First-principles data

Hf3Ru4Ga [Pmmm]; r2SCAN; average partial charge on hafnium by Bader partitioning: 1.60 e; average partial charge on ruthenium by Bader partitioning: -1.27 e; average partial charge on gallium by Bader partitioning: 0.28 e
NaLiRuO₃ [C2/m]; r2SCAN; average partial charge on sodium by Bader partitioning: 0.87 e; average partial charge on lithium by Bader partitioning: 0.91 e; average partial charge on ruthenium by Bader partitioning: 1.78 e; average partial charge on oxygen by Bader partitioning: -1.18 e
CsTl₂InCl₆ [R3̄]; r2SCAN+rVV10; average partial charge on cesium by Bader partitioning: 0.87 e; average partial charge on thallium by Bader partitioning: 0.76 e; average partial charge on indium by Bader partitioning: 1.75 e; average partial charge on chlorine by Bader partitioning: -0.69 e
LaNi2Si2N [I4/mmm]; r2SCAN; average partial charge on lanthanum by Bader partitioning: 1.68 e; average partial charge on nickel by Bader partitioning: -0.57 e; average partial charge on silicon by Bader partitioning: 0.89 e; average partial charge on nitrogen by Bader partitioning: -2.31 e
Ce3In [Pm-3m]; r2SCAN; average partial charge on cerium by Bader partitioning: 0.55 e; average partial charge on indium by Bader partitioning: -1.64 e
Ca2Ni3CuP4 [P-4m2]; r2SCAN; average partial charge on calcium by Bader partitioning: 1.40 e; average partial charge on nickel by Bader partitioning: -0.05 e; average partial charge on copper by Bader partitioning: 0.17 e; average partial charge on phosphorus by Bader partitioning: -0.71 e
POBr3 [Pnma]; r2SCAN+rVV10; average partial charge on phosphorus by Bader partitioning: 2.24 e; average partial charge on oxygen by Bader partitioning: -1.44 e; average partial charge on bromine by Bader partitioning: -0.27 e
CuPdTe₃ [P2₁/m]; r2SCAN+rVV10; average partial charge on copper by Bader partitioning: 0.21 e; average partial charge on palladium by Bader partitioning: -0.15 e; average partial charge on tellurium by Bader partitioning: -0.02 e
CuHgSeCl [Pbam]; r2SCAN; average partial charge on copper by Bader partitioning: 0.49 e; average partial charge on mercury by Bader partitioning: 0.54 e; average partial charge on selenium by Bader partitioning: -0.38 e; average partial charge on chlorine by Bader partitioning: -0.65 e
BaMoRuP2 [I-4m2]; r2SCAN; average partial charge on barium by Bader partitioning: 1.32 e; average partial charge on molybdenum by Bader partitioning: 0.76 e; average partial charge on ruthenium by Bader partitioning: -0.19 e; average partial charge on phosphorus by Bader partitioning: -0.95 e
KBN₂H₆ [P2₁]; r2SCAN+rVV10; average partial charge on potassium by Bader partitioning: 0.86 e; average partial charge on boron by Bader partitioning: 1.94 e; average partial charge on nitrogen by Bader partitioning: -0.94 e; average partial charge on hydrogen by Bader partitioning: -0.15 e
Sr₂AcPaN₄ [P2/m]; r2SCAN; average partial charge on strontium by Bader partitioning: 1.44 e; average partial charge on actinium by Bader partitioning: 1.93 e; average partial charge on protactinium by Bader partitioning: 2.47 e; average partial charge on nitrogen by Bader partitioning: -1.82 e
Ba2AuSnSe5 [Cmc21]; r2SCAN+rVV10; average partial charge on barium by Bader partitioning: 1.44 e; average partial charge on gold by Bader partitioning: -0.04 e; average partial charge on tin by Bader partitioning: 1.34 e; average partial charge on selenium by Bader partitioning: -0.84 e
AgCd₂GaS₄ [I4̄2m]; r2SCAN; average partial charge on silver by Bader partitioning: 0.43 e; average partial charge on cadmium by Bader partitioning: 0.95 e; average partial charge on gallium by Bader partitioning: 1.33 e; average partial charge on sulfur by Bader partitioning: -0.91 e
YSbO₄ [I4₁/a]; r2SCAN; average partial charge on yttrium by Bader partitioning: 2.32 e; average partial charge on antimony by Bader partitioning: 2.95 e; average partial charge on oxygen by Bader partitioning: -1.32 e
C₁₄H₁₅Cl₂HgN₃ [P1̄]; r2SCAN+rVV10; average partial charge on nitrogen by Bader partitioning: -1.29 e; average partial charge on hydrogen by Bader partitioning: 0.07 e; average partial charge on mercury by Bader partitioning: 0.91 e; average partial charge on carbon by Bader partitioning: 0.23 e; average partial charge on chlorine by Bader partitioning: -0.59 e
Ca₂CuNiN₂ [Pmmm]; r2SCAN; average partial charge on calcium by Bader partitioning: 1.44 e; average partial charge on copper by Bader partitioning: 0.21 e; average partial charge on nickel by Bader partitioning: 0.08 e; average partial charge on nitrogen by Bader partitioning: -1.59 e
TaVIr2Ge2 [Pm]; r2SCAN; average partial charge on tantalum by Bader partitioning: 1.61 e; average partial charge on vanadium by Bader partitioning: 1.30 e; average partial charge on iridium by Bader partitioning: -1.57 e; average partial charge on germanium by Bader partitioning: 0.11 e
Hf6Sn2Si [P-62m]; r2SCAN; average partial charge on hafnium by Bader partitioning: 0.98 e; average partial charge on tin by Bader partitioning: -1.79 e; average partial charge on silicon by Bader partitioning: -2.30 e
ordered Ba₀.₂₅Sr₀.₇₅Te [Pm3̄m]; r2SCAN+rVV10; average partial charge on barium by Bader partitioning: 1.38 e; average partial charge on strontium by Bader partitioning: 1.50 e; average partial charge on tellurium by Bader partitioning: -1.47 e
KAuSe5 [Ibam]; r2SCAN+rVV10; average partial charge on potassium by Bader partitioning: 0.83 e; average partial charge on gold by Bader partitioning: -0.02 e; average partial charge on selenium by Bader partitioning: -0.16 e
KGeNbO5 [C2/c]; r2SCAN; average partial charge on potassium by Bader partitioning: 0.85 e; average partial charge on germanium by Bader partitioning: 2.49 e; average partial charge on niobium by Bader partitioning: 2.94 e; average partial charge on oxygen by Bader partitioning: -1.26 e
Hf₉W₄S [P6₃/mmc]; r2SCAN; average partial charge on hafnium by Bader partitioning: 0.87 e; average partial charge on tungsten by Bader partitioning: -1.53 e; average partial charge on sulfur by Bader partitioning: -1.73 e
Y3Cu3Zn [C2/m]; r2SCAN; average partial charge on yttrium by Bader partitioning: 1.52 e; average partial charge on copper by Bader partitioning: -1.29 e; average partial charge on zinc by Bader partitioning: -0.69 e
TlPHS₃ [C2/m]; r2SCAN; average partial charge on thallium by Bader partitioning: 0.71 e; average partial charge on phosphorus by Bader partitioning: 1.39 e; average partial charge on hydrogen by Bader partitioning: 0.25 e; average partial charge on sulfur by Bader partitioning: -0.78 e
AgPuBr₆ [C2/m]; r2SCAN+rVV10; average partial charge on silver by Bader partitioning: 0.66 e; average partial charge on plutonium by Bader partitioning: 2.03 e; average partial charge on bromine by Bader partitioning: -0.45 e
C₂₅H₃₄O₃ [P1]; r2SCAN+rVV10; average partial charge on carbon by Bader partitioning: 0.12 e; average partial charge on hydrogen by Bader partitioning: 0.02 e; average partial charge on oxygen by Bader partitioning: -1.17 e
Sr3Ir4In4 [I-43m]; r2SCAN; average partial charge on strontium by Bader partitioning: 1.38 e; average partial charge on iridium by Bader partitioning: -1.09 e; average partial charge on indium by Bader partitioning: 0.06 e
Ti₄MnPd₁₅ [P4/mmm]; r2SCAN; average partial charge on titanium by Bader partitioning: 1.59 e; average partial charge on manganese by Bader partitioning: 0.93 e; average partial charge on palladium by Bader partitioning: -0.49 e
ScTa₂C₃ [Immm]; r2SCAN; average partial charge on scandium by Bader partitioning: 1.71 e; average partial charge on tantalum by Bader partitioning: 2.07 e; average partial charge on carbon by Bader partitioning: -1.95 e
LiCaBiCl₆ [P3̄1c]; r2SCAN+rVV10; average partial charge on lithium by Bader partitioning: 0.93 e; average partial charge on calcium by Bader partitioning: 1.59 e; average partial charge on bismuth by Bader partitioning: 1.75 e; average partial charge on chlorine by Bader partitioning: -0.71 e
TiCrFeGa [F-43m]; r2SCAN; average partial charge on titanium by Bader partitioning: 1.15 e; average partial charge on chromium by Bader partitioning: 0.15 e; average partial charge on iron by Bader partitioning: -0.82 e; average partial charge on gallium by Bader partitioning: -0.48 e